Relaxed structures from a DFT study of the reaction AsH2C(CH3)3(g) + CH3* → AsHC(CH3)3* + CH4(g) (exchange with a surface group; the molecule's H atom bonds to the surface group's C atom, and the rest of the molecule stays on the surface) at a surface Ga atom on otherwise clean GaSb(110)

They can include metastable forms and reference structures, such as a clean host or a free molecule. Learned potentials proposed many of the starting structures, and made any amorphous part.

A slab (CGa30H16Sb30), relaxed in r2SCAN+rVV10 with the first 24 atoms held:
77
Lattice="12.9505 0 0 0 12.2098 0 0 0 30" pbc="T T F"
H 2.158 3.586 6
H 6.475 3.586 6
H 10.792 3.586 6
H 2.158 9.691 6
H 6.475 9.691 6
H 10.792 9.691 6
H 0 0.906 6.122
H 4.317 0.906 6.122
H 8.634 0.906 6.122
H 0 7.011 6.122
H 4.317 7.011 6.122
H 8.634 7.011 6.122
Ga 0 0 7.404
Ga 4.317 0 7.404
Ga 8.634 0 7.404
Sb 2.158 4.579 7.404
Sb 6.475 4.579 7.404
Sb 10.792 4.579 7.404
Ga 0 6.105 7.404
Ga 4.317 6.105 7.404
Ga 8.634 6.105 7.404
Sb 2.158 10.684 7.404
Sb 6.475 10.684 7.404
Sb 10.792 10.684 7.404
Ga 2.159 2.961 9.499
Ga 6.473 2.974 9.518
Ga 10.792 2.97 9.52
Ga 2.167 9.078 9.52
Ga 6.472 9.076 9.516
Ga 10.788 9.077 9.516
Sb -0.001 1.44 9.579
Sb 4.318 1.441 9.578
Sb 8.63 1.45 9.571
Sb 4.318 7.545 9.587
Sb 0.002 7.56 9.569
Sb 8.632 7.552 9.577
Sb 2.166 4.494 11.659
Sb 6.474 4.483 11.701
Sb 10.787 4.486 11.705
Ga 4.329 6.026 11.738
Ga 8.626 6.019 11.713
Ga 12.946 6.011 11.691
Sb 2.163 10.566 11.723
Sb 6.482 10.575 11.707
Sb 10.779 10.585 11.702
Ga 0.001 12.099 11.706
Ga 4.322 12.104 11.706
Ga 8.628 12.125 11.701
Sb 4.352 1.462 13.846
Sb 8.617 1.479 13.841
Sb 12.94 1.46 13.845
Ga 2.171 2.942 13.801
Sb 12.944 7.597 13.821
Ga 10.785 3.005 13.921
Ga 6.479 3.058 13.949
Sb 4.336 7.487 13.924
Sb 8.616 7.55 13.877
Ga 2.219 9.076 13.948
Ga 6.442 9.09 13.924
Ga 10.764 9.109 13.921
Ga 12.771 5.638 15.519
Ga -0.001 11.664 15.517
Ga 4.321 11.67 15.527
Ga 8.636 11.684 15.512
Ga 8.591 5.547 15.576
Sb 2.219 4.605 15.873
Ga 4.541 6.053 16.163
Sb 6.463 4.238 16.312
Sb 10.749 4.236 16.312
Sb 2.157 10.391 16.28
Sb 6.486 10.389 16.267
Sb 10.788 10.384 16.271
H 1.972 3.495 17.147
C 4.319 7.106 17.817
H 3.423 7.725 17.772
H 5.187 7.753 17.956
H 4.246 6.428 18.669

A slab (AsC5Ga30H27Sb30), relaxed in r2SCAN+rVV10 with the first 24 atoms held:
93
Lattice="12.9505 0 0 0 12.2098 0 0 0 30" pbc="T T F"
H 2.158 3.586 6
H 6.475 3.586 6
H 10.792 3.586 6
H 2.158 9.691 6
H 6.475 9.691 6
H 10.792 9.691 6
H 0 0.906 6.122
H 4.317 0.906 6.122
H 8.634 0.906 6.122
H 0 7.011 6.122
H 4.317 7.011 6.122
H 8.634 7.011 6.122
Ga 0 0 7.404
Ga 4.317 0 7.404
Ga 8.634 0 7.404
Sb 2.158 4.579 7.404
Sb 6.475 4.579 7.404
Sb 10.792 4.579 7.404
Ga 0 6.105 7.404
Ga 4.317 6.105 7.404
Ga 8.634 6.105 7.404
Sb 2.158 10.684 7.404
Sb 6.475 10.684 7.404
Sb 10.792 10.684 7.404
Ga 2.159 2.963 9.499
Ga 6.474 2.975 9.52
Ga 10.793 2.974 9.522
Ga 2.161 9.076 9.518
Ga 6.471 9.07 9.511
Ga 10.793 9.074 9.514
Sb -0.001 1.441 9.579
Sb 4.319 1.441 9.578
Sb 8.633 1.449 9.57
Sb 4.315 7.547 9.585
Sb 0.001 7.552 9.578
Sb 8.634 7.554 9.577
Sb 2.165 4.502 11.654
Sb 6.474 4.499 11.696
Sb 10.788 4.494 11.704
Ga 4.325 6.036 11.74
Ga 8.632 6.029 11.719
Ga 12.946 6.022 11.714
Sb 2.16 10.56 11.725
Sb 6.481 10.564 11.704
Sb 10.784 10.573 11.707
Ga 0 12.095 11.702
Ga 4.322 12.092 11.698
Ga 8.627 12.107 11.688
Sb 4.351 1.476 13.817
Sb 8.609 1.486 13.802
Sb 12.933 1.476 13.825
Ga 2.168 2.948 13.787
Ga 10.768 3.009 13.91
Ga 6.478 3.065 13.931
Sb 4.333 7.496 13.931
Sb 8.627 7.545 13.899
Sb 0 7.553 13.869
Ga 6.449 9.083 13.925
Ga 10.79 9.092 13.929
Ga 2.197 9.068 13.951
Ga 0.004 11.698 15.504
Ga 4.348 11.706 15.507
Ga 8.611 11.721 15.488
Ga 8.603 5.527 15.59
Ga 12.792 5.77 15.804
Sb 2.226 4.58 15.855
Ga 4.519 6.025 16.146
Sb 10.773 10.445 16.245
Sb 6.459 4.23 16.3
Sb 10.754 4.198 16.283
Sb 2.177 10.447 16.258
Sb 6.487 10.402 16.266
H 2.1 3.452 17.134
C 4.348 7.096 17.804
H 3.46 7.731 17.78
As 12.939 7.205 17.895
H 5.224 7.738 17.913
H 1.152 8.166 17.892
H 11.832 8.22 18.03
H 4.297 6.427 18.667
H 0.732 4.478 19.039
H 11.266 5.174 19.369
H 2.052 5.604 19.39
C 1.059 5.278 19.705
C 0.062 6.43 19.729
C 11.612 5.933 20.073
H 10.886 6.748 20.089
H 1.511 7.888 20.45
H 1.149 4.859 20.713
C 0.509 7.527 20.689
H 12.774 8.376 20.681
H 11.63 5.48 21.069
H 0.531 7.122 21.706

A slab (AsC5Ga30H27Sb30), relaxed in r2SCAN+rVV10 with the first 24 atoms held:
93
Lattice="12.9505 0 0 0 12.2098 0 0 0 30" pbc="T T F"
H 2.158 3.586 6
H 6.475 3.586 6
H 10.792 3.586 6
H 2.158 9.691 6
H 6.475 9.691 6
H 10.792 9.691 6
H 0 0.906 6.122
H 4.317 0.906 6.122
H 8.634 0.906 6.122
H 0 7.011 6.122
H 4.317 7.011 6.122
H 8.634 7.011 6.122
Ga 0 0 7.404
Ga 4.317 0 7.404
Ga 8.634 0 7.404
Sb 2.158 4.579 7.404
Sb 6.475 4.579 7.404
Sb 10.792 4.579 7.404
Ga 0 6.105 7.404
Ga 4.317 6.105 7.404
Ga 8.634 6.105 7.404
Sb 2.158 10.684 7.404
Sb 6.475 10.684 7.404
Sb 10.792 10.684 7.404
Ga 2.159 2.964 9.499
Ga 6.473 2.975 9.518
Ga 10.794 2.975 9.521
Ga 2.161 9.075 9.518
Ga 6.473 9.072 9.512
Ga 10.793 9.071 9.509
Sb 0 1.442 9.578
Sb 4.319 1.441 9.578
Sb 8.633 1.453 9.568
Sb 0.002 7.548 9.582
Sb 4.316 7.548 9.584
Sb 8.633 7.55 9.578
Sb 2.164 4.498 11.658
Sb 6.469 4.488 11.698
Sb 10.788 4.49 11.708
Ga 4.325 6.032 11.734
Ga 8.627 6.019 11.718
Ga 12.945 6.019 11.724
Sb 2.163 10.565 11.721
Sb 6.486 10.57 11.703
Sb 10.784 10.582 11.69
Ga 0.003 12.1 11.704
Ga 4.325 12.095 11.7
Ga 8.631 12.118 11.688
Sb 4.348 1.453 13.838
Sb 8.617 1.489 13.81
Sb 12.933 1.475 13.834
Ga 2.174 2.938 13.791
Ga 10.775 3.019 13.925
Ga 6.475 3.051 13.934
Sb 4.338 7.496 13.918
Sb 8.624 7.543 13.89
Sb -0.001 7.58 13.861
Ga 2.205 9.072 13.942
Ga 6.45 9.085 13.919
Ga 10.777 9.096 13.898
Ga 4.316 11.672 15.529
Ga 8.598 11.71 15.481
Ga 12.943 11.685 15.501
Ga 8.611 5.532 15.59
Sb 2.237 4.599 15.842
Ga 12.806 5.813 15.788
Ga 4.543 6.031 16.133
Sb 10.76 10.423 16.216
Sb 6.47 4.226 16.295
Sb 10.775 4.23 16.293
Sb 2.141 10.402 16.273
Sb 6.48 10.388 16.268
H 2.072 3.519 17.159
H 3.69 7.921 17.68
C 4.427 7.123 17.781
H 5.4 7.579 17.971
As 0.277 6.73 18.18
H 10.388 7.834 18.265
H 1.617 7.363 18.453
H 4.166 6.488 18.63
H 12.278 9.55 18.668
H 0.56 5.412 18.857
H 10.391 6.297 19.151
C 10.633 7.36 19.218
C 12.092 7.587 19.598
C 12.439 9.07 19.634
H 0.524 9.234 19.936
H 9.988 7.802 19.985
H 11.789 9.569 20.361
H 12.167 5.864 20.933
C 12.421 6.925 20.931
H 0.528 7.03 21.186
H 11.839 7.412 21.721

A slab (AsC5Ga30H27Sb30), relaxed in r2SCAN+rVV10 with the first 24 atoms held:
93
Lattice="12.9505 0 0 0 12.2098 0 0 0 30" pbc="T T F"
H 2.158 3.586 6
H 6.475 3.586 6
H 10.792 3.586 6
H 2.158 9.691 6
H 6.475 9.691 6
H 10.792 9.691 6
H 0 0.906 6.122
H 4.317 0.906 6.122
H 8.634 0.906 6.122
H 0 7.011 6.122
H 4.317 7.011 6.122
H 8.634 7.011 6.122
Ga 0 0 7.404
Ga 4.317 0 7.404
Ga 8.634 0 7.404
Sb 2.158 4.579 7.404
Sb 6.475 4.579 7.404
Sb 10.792 4.579 7.404
Ga 0 6.105 7.404
Ga 4.317 6.105 7.404
Ga 8.634 6.105 7.404
Sb 2.158 10.684 7.404
Sb 6.475 10.684 7.404
Sb 10.792 10.684 7.404
Ga 2.163 2.96 9.498
Ga 6.469 2.973 9.516
Ga 10.792 2.966 9.516
Ga 2.167 9.079 9.519
Ga 6.472 9.077 9.517
Ga 10.789 9.078 9.517
Sb 0.001 1.441 9.579
Sb 4.319 1.436 9.581
Sb 8.629 1.45 9.573
Sb 4.319 7.545 9.589
Sb 0.002 7.559 9.569
Sb 8.633 7.552 9.575
Sb 2.169 4.489 11.662
Sb 6.472 4.48 11.701
Sb 10.788 4.478 11.703
Ga 4.329 6.026 11.741
Ga 8.629 6.01 11.704
Ga 12.946 6.003 11.686
Sb 2.165 10.572 11.717
Sb 6.481 10.576 11.708
Sb 10.779 10.595 11.698
Ga 0.003 12.104 11.709
Ga 4.324 12.105 11.713
Ga 8.624 12.13 11.708
Ga 2.192 2.928 13.801
Sb 12.948 7.607 13.801
Sb 4.355 1.427 13.858
Sb 8.61 1.476 13.857
Sb 12.947 1.459 13.856
Ga 6.46 3.047 13.943
Ga 10.785 2.995 13.918
Sb 4.332 7.503 13.918
Sb 8.618 7.554 13.854
Ga 2.215 9.094 13.941
Ga 6.449 9.095 13.925
Ga 10.766 9.108 13.906
Ga 12.762 5.658 15.498
Ga 8.627 11.67 15.523
Ga 12.949 11.659 15.525
Ga 8.612 5.565 15.556
Ga 4.324 11.838 15.783
Sb 2.207 4.618 15.858
Ga 4.529 6.07 16.153
Sb 10.755 4.244 16.307
Sb 6.473 4.275 16.287
Sb 2.154 10.381 16.26
Sb 6.484 10.364 16.256
Sb 10.786 10.373 16.263
H 1.925 3.53 17.149
C 4.307 7.108 17.822
H 3.411 7.729 17.778
As 4.536 1.076 17.917
H 4.008 2.488 17.969
H 5.176 7.753 17.965
H 5.974 1.388 18.236
H 4.231 6.422 18.668
H 1.932 12.087 18.873
H 3.94 10.518 19.021
H 2.028 1.511 19.556
C 3.895 0.389 19.675
C 2.372 0.481 19.669
H 5.446 11.067 19.769
C 4.358 11.152 19.806
H 1.987 0.102 20.622
H 4.189 2.304 20.676
H 5.575 1.209 20.793
C 4.485 1.258 20.779
H 4.023 10.754 20.769
H 4.121 0.901 21.748

A slab (AsC4Ga30H23Sb30), relaxed in r2SCAN+rVV10 with the first 24 atoms held:
88
Lattice="12.9505 0 0 0 12.2098 0 0 0 30" pbc="T T F"
H 2.158 3.586 6
H 6.475 3.586 6
H 10.792 3.586 6
H 2.158 9.691 6
H 6.475 9.691 6
H 10.792 9.691 6
H 0 0.906 6.122
H 4.317 0.906 6.122
H 8.634 0.906 6.122
H 0 7.011 6.122
H 4.317 7.011 6.122
H 8.634 7.011 6.122
Ga 0 0 7.404
Ga 4.317 0 7.404
Ga 8.634 0 7.404
Sb 2.158 4.579 7.404
Sb 6.475 4.579 7.404
Sb 10.792 4.579 7.404
Ga 0 6.105 7.404
Ga 4.317 6.105 7.404
Ga 8.634 6.105 7.404
Sb 2.158 10.684 7.404
Sb 6.475 10.684 7.404
Sb 10.792 10.684 7.404
Ga 2.158 2.961 9.493
Ga 6.475 2.97 9.521
Ga 10.796 2.976 9.521
Ga 2.148 9.078 9.522
Ga 6.482 9.075 9.513
Ga 10.796 9.071 9.511
Sb -0.001 1.44 9.577
Sb 4.318 1.438 9.58
Sb 8.638 1.451 9.572
Sb -0.001 7.542 9.597
Sb 8.635 7.549 9.576
Sb 4.315 7.562 9.569
Sb 2.152 4.496 11.646
Sb 6.474 4.491 11.705
Sb 10.793 4.49 11.704
Ga 4.318 6.019 11.692
Ga 8.637 6.02 11.715
Sb 2.155 10.563 11.728
Sb 6.497 10.579 11.699
Sb 10.785 10.57 11.699
Ga 4.325 12.086 11.698
Ga 8.642 12.128 11.704
Ga 12.942 12.096 11.7
Ga 12.94 6.031 11.762
Ga 2.16 2.903 13.749
Sb 4.342 1.439 13.835
Sb 8.65 1.497 13.836
Sb 12.91 1.465 13.827
Sb 4.323 7.598 13.829
Ga 6.478 3.012 13.921
Sb 8.65 7.548 13.881
Ga 6.501 9.108 13.923
Ga 10.822 9.088 13.915
Ga 10.793 3.076 13.955
Sb 12.937 7.497 13.96
Ga 2.104 9.086 13.965
Ga 4.497 5.632 15.52
Ga 4.298 11.658 15.526
Ga 8.603 11.697 15.493
Ga 12.939 11.684 15.513
Ga 8.68 5.549 15.586
Sb 2.116 4.556 15.806
Ga 12.784 6.037 16.198
Sb 10.761 10.415 16.232
Sb 6.522 4.235 16.318
Sb 10.815 4.253 16.327
Sb 2.136 10.397 16.301
Sb 6.47 10.385 16.272
H 2.343 3.469 17.102
H 10.713 7.658 18.037
As 0.82 6.868 18.29
H 12.41 9.545 18.642
H 0.717 5.424 18.775
H 10.751 6.142 18.956
C 10.907 7.221 19.02
C 12.306 7.552 19.517
C 12.509 9.061 19.615
H 10.159 7.627 19.713
H 0.545 9.305 20.015
H 11.754 9.496 20.279
H 12.367 5.833 20.853
C 12.547 6.909 20.88
H 0.616 7.077 21.233
H 11.865 7.349 21.616
